* 2×1-reconstructed Si(100) slab with both atoms of every dimer singly H-terminated, reacted PCl3 (split into Cl2P (on Si) and Cl (on Si)), adsorbate coverage of 0.85 per nm²: r²SCAN on r²SCAN+rVV10 geometries (remark: other products may be lower) vacuum level with the adsorbate relative to that of the adsorbate-free surface 0.40 eV
* silanol-terminated SiO2 (α-cristobalite, (101) face) with 4.9 single ≡Si–OH sites per nm², intact adsorbed MeCHO, adsorbate coverage of 0.61 per nm²: r²SCAN on r²SCAN+rVV10 geometries (remark: at best metastable, as a reacted form is lower) vacuum level with the adsorbate relative to that of the adsorbate-free surface -0.45 eV